First-principles data

[SevenNet-0 (machine-learned potential)] BaCrS2 (P4/nmm): cell volume per atom = 24.6 Å3/atom
[r2SCAN meta-GGA] monoclinic In5AlP4Sb2 (#6): cell volume per atom = 27.8 Å3/atom